| formula | space group | system | theory | specific surface energy [J/m²] |
|---|---|---|---|---|
| chalcopyrite ZnGeP2 | I-42d | (213) surface | r2SCAN meta-GGA | 1.00 |